clean TiN(100) surface after addition of 8.4 H/nm², recoil ejection of TiH from the surface, kick away from the surface along its normal, on TiH as a whole, 4 Ti-N and 1 Ti-H anchoring bonds, Ti 2.78 Å below the topmost atom, 0.71 nm² cell, 0 K by r²SCAN molecular dynamics (remark: not checked against measurements) => outward E_kin of TiH after escape (estimate for 8.8 eV recoil) 0.12 eV, outward E_kin of TiH after escape (estimate for 9.292 eV recoil) 0.68 eV, outward E_kin of TiH after escape (estimate for 11.23 eV recoil) 2.56 eV